Simulation summary

Ru3Al [Fm-3m], constrained to the Cu3Al lattice
functional: vdW-DF-C09
density of states within about 0.2 eV of the Fermi level: 1.031 states/eV per atom
mean Fermi velocity: 2.094 10⁵ m/s
largest spin moment on one atom: 0.000 μB